DFT results

With r2SCAN, we obtain for an O atom (bonded to 3 In and 1 Ga; to 2 In and 1 Ga without the defect; 3.96 Å from the defect) at an O vacancy (charge 0; the missing O was bonded to 1 Ga and 2 Zn; nearest metals Ga at 1.5 Å, Zn at 1.5 Å, Zn at 2.2 Å, Ga at 3.2 Å and Ga at 3.6 Å) in amorphous InGaZnO₄ (remark: not checked against measurements; a learned potential made the glass; with the core hole its sign may differ) an initial-state contribution to the O 1s binding energy shift from the average over O atoms in the defect-free film of 0.18 eV and an initial-state O 1s core-level shift (CLS) from the same atom's binding energy in the pristine structure of 0.26 eV.